Calculations on the Au5MgSr(100) surface (space group No. 119) (d_slab = 7.1 Å) with r²SCAN+SOC yield a density of states within about 0.2 eV of the Fermi energy of 0.330 states/eV per atom.
With r²SCAN+rVV10, we obtain for a neutral Ba vacancy in Ba2CoSi2O7 (space group C2/c) (24-atom cell) a total magnetization of the cell of 8 μ_B and a highest spin moment of any atom of 2.943 μ_B.